| crystal | symmetry | case | functional | remark | result |
|---|---|---|---|---|---|
| hexagonal vanadium mononitride | P$\bar{6}$m2, No. 187 | on the lattice of TaN | PBE | - | DOS(E$_{F}$) 0.146 states/eV per atom |
| tetragonal potassium triiodide | I4/mmm, No. 139 | - | PBEsol | doubtful | D(E) averaged from about 0.2 eV below to about 0.2 eV above E$_{F}$ 0.512 states/eV per atom |
| NbReS$_{6}$W | - | atomically thin sheet, +0.5% uniaxial strain in its plane, at right angles to a shortest lattice vector | HSE06@PBE | doubtful: the step to a band edge, which was taken from another method's bands, may not hold here | CBM depth below vacuum 4.1 eV |
| orthorhombic Bi$_{2}$CuPd$_{3}$Sn$_{2}$ | Pmm2, No. 25 | - | r2SCAN | - | D(E) averaged from about 0.2 eV below to about 0.2 eV above E$_{F}$ 0.430 states/eV per atom |
| orthorhombic NbO$_{4}$P | Cmcm, No. 63 | - | r2SCAN+D3(BJ)-ATM | - | polycrystalline shear modulus in the Voigt-Reuss-Hill approximation 89.75 GPa; Hill-averaged Young's modulus 224.2 GPa |
| LuInO3 | C2/m | - | PBE+D3 | - | cell volume per atom 14 Å^3/atom |
| tetragonal AuInSe$_{2}$ | I4/mcm, No. 140 | - | CHGNet 0.3.0 (machine-learned potential) | - | cell volume per atom 24 Å^3/atom |
| hexagonal Cd$_{2}$Pb | P6$_{3}$/mmc, No. 194 | at 6 GPa | r2SCAN | - | D(E) averaged from about 0.2 eV below to about 0.2 eV above E$_{F}$ 0.396 states/eV per atom |